Simulation summary

Q: What does HSEsol give for ordered SnPbS0.5Se1.5 in #160?
A: The volume is 26.6 Å^3/atom.

Q: What does GGA-PBEsol give for ordered Mg0.4Cd0.6S in #166 (+2% isotropic strain within the (10-10) plane)?
A: The energy relative to the unstrained structure is 6.767 meV/atom and the average in-plane normal stress (+ tensile, − compressive) is 2.802 GPa.

Q: What does LDA give for B4AsP3 in #8?
A: The volume is 11.8 Å^3/atom.

Q: What does r²SCAN give for Nb3VP4 in #156 (at the lattice parameters of Hf3VP4) (remark: without LO-TO splitting)?
A: The maximum zone-center phonon frequency (no LO-TO splitting) is 348 1/cm.

Task: estimate the HSE03 result for MoNiAl2 in #225 (+1% isotropic strain within the (001) plane) (remark: doubtful).
Answer: energy relative to the unstrained structure 2.019 meV/atom

Q: What does PET-OMat-S (machine-learned potential) give for orthorhombic OsB2 ((001) biaxial strain, ε_∥ = +2%, ε_⊥ = 0)?
A: The energy relative to the unstrained structure is 14.58 meV/atom and the average in-plane normal stress (+ tensile, − compressive) is 11.93 GPa.

Q: What does PET-OMat-S (machine-learned potential) give for ordered Ge0.5Si0.5MoSb in #115 (remark: without LO-TO splitting)?
A: The maximum zone-center phonon frequency (no LO-TO splitting) is 320 1/cm.

Q: What does r²SCAN+D3(BJ) give for CaMgSi3 in Pmn21?
A: The formation energy per atom is -0.12 eV per atom.

Task: estimate the r²SCAN result for KBiNb2O6 in #99 (remark: without LO-TO splitting).
Answer: maximum zone-center phonon frequency (no LO-TO splitting) 623 1/cm

Q: What does AM05 give for Al3P2As in #115 (remark: doubtful: it includes the strain energy of another functional's geometry)?
A: The formation energy per atom is -0.48 eV per atom.

Task: estimate the N12 result for Ga6N5As in P31m.
Answer: electron band mass 0.15 m_e

Q: What does HISS give for L12 Pt3Ag?
A: The lowest ω_opt(Γ) (< 0 if imaginary) is 128.7 1/cm.

Task: estimate the LDA result for WSi3C4 in #38.
Answer: DOS near E_F (about ±0.2 eV) 0.418 states/eV per atom

Task: estimate the MGGAC result for FePdCu2 in #99 (+2% [100] uniaxial strain).
Answer: net magnetization 0.83 μB/atom

Task: estimate the MACE-MPA-0 (machine-learned potential) result for TiNbC2 in #187.
Answer: formation energy per atom -0.52 eV per atom

Q: What does LDA give for Cd4ZnSTe4 in R3m (-1.5% biaxial strain in the (11-20) plane)?
A: The energy relative to the unstrained structure is 3.455 meV/atom and the average in-plane normal stress (+ tensile, − compressive) is -1.209 GPa.